Computed values

HgGaBr₄ in P-1, at 3 GPa by HSE06+D3(BJ) → calculated direct gap Eg,dir 3.414 eV
RbMgH₂F in P4/mmm by r²SCAN (remark: without LO-TO splitting) → top zone-centre optical mode 1087 cm^-1
Sc2InN in P63/mmc by r²SCAN → DOS near EF (about ±0.2 eV) 0.512 states/eV per atom
Ta3VSn4 in Amm2 by GGA-PBEsol → DOS near EF (about ±0.4 eV) 0.756 states/eV per atom, Voigt–Reuss–Hill shear modulus 42.43 GPa, modulus of elasticity (Hill average) 112.7 GPa, maximum zone-centre phonon frequency ω_max of the modelled cell 217.4 cm^-1, excess enthalpy over a mechanical mixture of I4/mmm VSn and I4/mmm TaSn 20.36 meV/atom, Poisson's ratio νH in the Hill approximation 0.328
Y4Bi3Sb in Cmmm by GGA-PBEsol → elastic Debye temperature θD 225.0 K
CoGa2 in P4/mmm, +1% biaxial strain in the (110) plane by MACE-MPA-0 (machine-learned potential) → volume per atom 14.9 Å3/atom
TiSnTaSe6 in P3m1, +2% biaxial strain in the (10-10) plane by rVV10 → volume per atom 25.0 Å3/atom
LuSc2InN4 in P4/mmm by GGA-PBEsol → elastic stiffness coefficient c33 366.4 GPa, elastic stiffness coefficient c44 142.8 GPa, Poisson's ratio νH in the Hill approximation 0.215, aggregate compressional wave velocity VP 7.101 km s⁻¹, transverse acoustic velocity vT in polycrystalline form 4.280 km s⁻¹, elastic Debye temperature θD 614.1 K
SrIr₂Si₂ in I4/mmm by PET-OMAD-S (machine-learned potential) → elastic stiffness coefficient c44 87.65 GPa, Poisson's ratio νH in the Hill approximation 0.201, aggregate compressional wave velocity VP 4.780 km s⁻¹, transverse acoustic velocity vT in polycrystalline form 2.926 km s⁻¹, elastic Debye temperature θD 370.5 K
In₄GaBP₆ in C222, on the lattice of In4GaBAs6 by GW (G₀W₀@r²SCAN) → calculated direct gap Eg,dir 0.735 eV
ordered TiS₀.₄Se₁.₂Te₀.₄ in P3m1, -1% biaxial strain in the (0001) plane by r²SCAN+SOC → DOS near EF (about ±0.4 eV) 0.373 states/eV per atom
SrLaAu2P2 in P-3m1 by r²SCAN+rVV10+SOC → volume per atom 22.4 Å3/atom